Q: What does collision-limit rate theory on CCSD(T)//ωB97X-D3(BJ) give for the gas-phase ligand exchange Sc(CH3)2Cl + Al(CH3)3 → Sc(CH3)3 + Al(CH3)2Cl (remark: not checked against measurements; no saddle was found, and the real rate may be far lower; the pair may be trapped as a complex)?
A: The log10 k∞ at 100 °C (upper limit, k∞ in cm³ molecule⁻¹ s⁻¹) is -18.0, the log10 k∞ at 200 °C (upper limit, k∞ in cm³ molecule⁻¹ s⁻¹) is -15.9, the log10 k∞ at 300 °C (upper limit, k∞ in cm³ molecule⁻¹ s⁻¹) is -14.6 and the log10 k∞ at 400 °C (upper limit, k∞ in cm³ molecule⁻¹ s⁻¹) is -13.7.

Q: What does r²SCAN+rVV10 give for one C atom interacting with a free-standing 1H-WSe2 monolayer containing one V_Se on its top face (remark: r2SCAN+rVV10 missed the one such barrier measured; bonds of the sheet break open; only between two bound sites, not for getting free)?
A: The top-to-bottom penetration barrier from the landing site is 5.09 eV and the permeation barrier from below, referenced to the landing site is 0.77 eV.

Task: estimate the r²SCAN on HSE06 geometries result for the complex formed by a Ti atom occupying an Al lattice site and a Zr atom occupying an Al lattice site (TiAl–ZrAl) in wurtzite AlN in P63mc (charge 0, spin 1, about Cs symmetry, nucleus: N with 3 Al at 1.88 to 1.92 Å, 1 Ti at 2.04 Å and 1 Zr at 2.70 Å, 2.04 Å from the atom with the most spin) (remark: the ground state is unsure; in a test radical the isotropic part was over 25% off the all-electron value).
Answer: a_iso(¹⁴N) -0.55 MHz and nitrogen-14 anisotropic hyperfine parameter (A∥ − a)/2 -0.56 MHz

Q: What does DFT-r2SCAN give for an Ir atom occupying a Ta lattice site (IrTa) in Ta2N in P-31m?
A: The net Bader charge of iridium is -1.03 e, the local magnetic moment on Ir is 0 μ_B, the relaxation volume is 1.3 Å^3, the closest Ir-N contact is 2.20 Å and the closest Ir-Ta contact is 2.58 Å.

Task: estimate the G0W0@ωB97X-D3(BJ)//ωB97X-D3(BJ) result for gaseous In(OAc) (name: (acetato)indium) (remark: not checked against measurements).
Answer: binding energy of occupied level 2, counted from the highest, with levels of like energy grouped 10.5 eV, binding energy of occupied level 3, counted from the highest, with levels of like energy grouped 10.8 eV, binding energy of occupied level 4, counted from the highest, with levels of like energy grouped 12.5 eV, binding energy of occupied level 5, counted from the highest, with levels of like energy grouped 13.5 eV, binding energy of occupied level 6, counted from the highest, with levels of like energy grouped 14.2 eV and binding energy of occupied level 7, counted from the highest, with levels of like energy grouped 15.7 eV

Task: estimate the DFT-PBEsol result for Zr randomly substituted for Al in NiAl in Pm-3m (2.8 per 100 lattice sites, or 6% of the Al sites).
Answer: typical nearest-neighbour Zr–Zr separation 4.50 Å, typical distance d(Zr–Al) to the closest Al atom 2.90 Å, typical distance d(Zr–Ni) to the closest Ni atom 2.55 Å, typical nearest-neighbour Al–Al separation 2.84 Å, typical distance d(Al–Ni) to the closest Ni atom 2.46 Å and typical nearest-neighbour Ni–Ni separation 2.82 Å

Task: estimate the RPBE//rev-vdW-DF2 result for the elementary step Ru(CH2CHCHCH2)(CO)3* → Ru(CH2CHCHCH2)(CO)2* + CO* over Ru(0001) in the presence of 1.9 preadsorbed CH2CHCHCH2 species per nm² (1.59 nm² cell).
Answer: transition-state level on the energy profile, with the gas-phase reactant as zero -0.84 eV and change in transition-state energy from the clean surface, with both energies relative to the gas 0.09 eV

Task: estimate the RPBE//rev-vdW-DF2 result for Hf(NH)F(ads) → HfF(ads) + NH(ads) on mixed-terminated (Hf/N) HfN(100) (remark: the saddle has no imaginary mode on a rigid slab).
Answer: activation energy (Ea) relative to the adsorbed reactant state 2.60 eV

Task: estimate the harmonic transition-state theory on RPBE//rev-vdW-DF2 result for N2H4* → NH2NH* + H* on Mo(110) precovered with 12.5 CO/nm² (1.12 nm² cell).
Answer: log10 kb (s⁻¹ per site, unit coverages) at 300 °C -1.1

Task: estimate the DFT-r2SCAN result for the 36 Ga atoms in amorphous InGaZnO_x (In/Ga/Zn molar ratio 1/2/1) (defect-free, quenched sample 8) (remark: not checked against measurements; a learned potential made the glass).
Answer: initial-state Ga 1s XPS shift (std. dev. over atoms) 0.26 eV, lowest initial-state Ga 1s BE shift relative to the site average -0.48 eV and ΔBE_max(Ga 1s) (initial-state approximation, referenced to the site average) 0.49 eV

Task: estimate the DFT-HSE06 result for vanadium (V, which isn't a vacancy) on Si's site next to interstitial C in 4H-SiC in P63mc (in its lowest form at each charge) (remark: not checked against measurements).
Answer: ΔE^f (q = 0, hydrostatic, ΔV/V0 = -1.5%) 300 meV, ΔE^f (q = 0, hydrostatic, ΔV/V0 = +1.5%) -293 meV, E_form(ε_biax = +2%) − E_form(ε_biax = 0), (001) plane, q = 0 -960 meV, formation energy at -1% strain under [100] uniaxial stress relative to the unstrained crystal, charge state 0, energetically most favourable orientation 77 meV and formation energy at +1% strain under [100] uniaxial stress relative to the unstrained crystal, charge state 0, energetically most favourable orientation -253 meV

Task: estimate the ωB97M-V/SMD//B3LYP-D4 result for the second transition state in the aqueous cleavage of the Ge-Ge bond of GeH2(OH)-GeH3 (a cluster model of germanium) by HF2⁻ with NH4⁺ (3 further explicit waters, etchant at 1 mol/L, its parts already together, direct path with no adduct; at this point: H transfer).
Answer: IAO charge on the central Ge atom 1.24 e and leaving-germanium IAO charge -0.18 e

Q: What does HSE06 on r²SCAN+rVV10 geometries give for an isolated slab with 6 metal-atom layers built from bulk P42/nmc HfO2 in the (001) orientation (indexed on a 3.6 × 3.6 × 5.2 Å cell, with 4 H2O taken up on each face per 25 Å² cell) (remark: this method missed its lab check; it may have no barrier to the lower form; some molecules are loosely bound and turn easily; sensitive to the arrangement of H; only metastable; the k-mesh can miss a band edge)?
A: The IE from the bulk valence band edge (two-face mean) is 8.29 eV.

Q: What does optB86b-vdW on r²SCAN geometries give for vacancy-mediated Os diffusion in ZrB2 in P6/mmm (on Zr's site, paired with a vacancy of Zr) (remark: not checked against measurements; may not be converged with the cell's size)?
A: The Eb(solute–vacancy), with Eb > 0 for attraction is 0.84 eV.

Q: What does r²SCAN+rVV10 give for the etch step (*Si)2(*SiH)SiF + HF(g) + H2O(g) → (*Si)(*SiH)SiF2 + *SiH + H2O(g) (HF breaking the Si-Si back bond, with H2O as the proton's relay; doped with As; As in place of a subsurface Si, two bonds from the site) on silicon (100) surface in the 2×1 reconstruction with one hydrogen atom at each end of every dimer (1.18 nm² cell) (remark: a state is metallic, and so sensitive to the k-mesh)?
A: The ΔE_ZPE, adsorbed reactant to TS is -0.15 eV, the transition-state ZPVE relative to that of the separated reactants is 0.01 eV and the zero-point vibrational energy (ZPVE) correction to the coadsorption energy of the two unreacted molecules is 0.17 eV.

Task: estimate the DFT-HSE06 result for a vanadium atom occupying an Y lattice site in YAl3N4 in Cm (an ordered alloy, with the pure elements as reservoirs) (remark: a hybrid suits this metal reservoir poorly; not checked against measurements).
Answer: formation energy with the Fermi level at midgap -0.77 eV, q minimizing the formation energy E_f(q) at EF = Eg/2 above the VBM 1 e, defect formation energy ΔHD,q (q = +2, EF = EV) -3.95 eV, defect formation energy ΔHD,q (q = +1, EF = EV) -2.64 eV and defect formation energy ΔHD,q (q = 0, EF = EV) -0.21 eV

Q: What does DFT (LDA) give for vacancy-compensated Cr-doped Pca2₁ HfO2, Cr on 12.5% of cation sites and vacancies on 3.12% of O sites (stress-free, one quasi-random Hf28Cr4O62 cell, uniform polarization reversal through the tetragonal structure) (remark: not checked against measurements; the tetragonal structure is distorted)?
A: The transition-state energy for polarization switching, relative to the initial polar state is 107.4 meV per formula unit, the end-point energy difference of the switching path (final minus initial) at fixed dopant arrangement is 48.5 meV per formula unit and the half the switched polarization along c is 44.0 μC cm⁻².

Task: estimate the optB88-vdW//rev-vdW-DF2 result for the reaction Ti(CH3)Cl3* → TiCl3* + CH3* on Si-terminated C54-TiSi2(111) precovered with 17.6 Ti per nm² (1.36 nm² cell) (remark: the same calculation in rev-vdW-DF2 missed its lab check on clean surfaces' barriers; the clean surface's value is doubtful).
Answer: change in transition-state energy from the clean surface, with both energies relative to the gas -3.85 eV

Task: estimate the DFT-HSE06 result for S on C's site next to interstitial H in C in Fd-3m (in its lowest form at each charge).
Answer: ΔE^f (q = 0, hydrostatic, ΔV/V0 = -1.5%) 459 meV, ΔE^f (q = 0, hydrostatic, ΔV/V0 = +1.5%) -449 meV, change in defect formation energy at -2% biaxial strain in the (001) plane, most favorable orientation, charge state 0 966 meV, change in defect formation energy at +2% biaxial strain in the (001) plane, most favorable orientation, charge state 0 -1227 meV, formation energy at -1% strain under [110] uniaxial stress relative to the unstrained crystal, charge state 0, energetically most favourable orientation 148 meV and formation energy at +1% strain under [110] uniaxial stress relative to the unstrained crystal, charge state 0, energetically most favourable orientation -469 meV

Q: What does r²SCAN + one-dimensional multiphonon theory with HSE06 coupling give for interstitial O (O(i)) in HfZrO4 in Pc (net spin 1 μB at charge -1 and 0 μB at charge -2) (remark: one charge is never the lowest (negative U); the host also self-traps holes; from an extrapolated curve; near or past the s-wave limit, so it only shows fast capture; depends on where the coupling is taken; such values missed their lab check badly, and real capture can be far faster)?
A: The hole trapping cross-section at 300 K, direct multiphonon mechanism, trap charge -2 before capture is 1.1e-13 cm².

Task: estimate the r²SCAN+rVV10 result for a surface Ge atom (bonded to 4 Ge, and to Al of the adsorbate; 1.9 Å below the adsorbate-free surface's top heavy atom) beside the adsorbed product of the step AlMe2* → AlMe* + Me* (earlier: AlMe3 monomer dissociates at its bond to Me) on clean Ge(100)-p(2×2) with buckled dimers (coverage 0.78 per nm²) (remark: the product may have lower forms).
Answer: Ge-Ge bond length (min) 2.41 Å, longest Ge-Ge bond distance 2.54 Å and distance from surface Ge to the bonded Al atom of the adsorbate 2.80 Å

Q: What does RPBE give for Ag at the Σ5 (310)[001] symmetric tilt grain boundary in bcc W (one solute atom per 0.79 nm²) (remark: only its sign in r2SCAN was checked against measurements)?
A: The Rice-Wang strengthening energy per solute atom (positive = strengthening, negative = embrittling), solute in its most stable site on either fracture surface is -2.40 eV.

Task: estimate the harmonic transition-state theory on RPBE//rev-vdW-DF2 result for cyclo[CH2CH2CH2CH2CH2]* → cyclo[CH2CH2CH2CH2CH]* + H* on Al/Cu-terminated θ-CuAl2(101) (remark: the reactant is unbound in this method, so this means little).
Answer: log10(kf/s⁻¹) at 200 °C -4.6, log10(kf/s⁻¹) at 300 °C -1.7 and log10(kf/s⁻¹) at 400 °C 0.3

Task: estimate the r²SCAN on PBEsol geometries result for W randomly substituted for Zr in ZrN in Fm-3m (12.0 per 100 lattice sites, or 24% of the Zr sites).
Answer: N(EF) 0.29 states/(eV atom)